Computed values

crystal & symmetry & case & method & remark & ΔEf [eV per atom] \\
\hline
ordered Cd0.75Hg0.25S & No. 8 & - & PBEsol+D3(BJ) & doubtful: it includes the strain energy of another functional's geometry & -0.56 \\
alpha-arsenic triselenide & - & 2D slab, 1L nanosheet & PET-OMAD-S+D3(BJ) (machine-learned potential) & doubtful: it relaxed to a cell whose proportions differ from the given one's by over 8% & 0.13 \\
CdHgBe2S4 & No. 156 & - & PET-OMat-S+D3(BJ) (machine-learned potential) & - & -0.63 \\
Mg3STe2 & No. 12 & - & PET-OMat-S (machine-learned potential) & - & -0.95 \\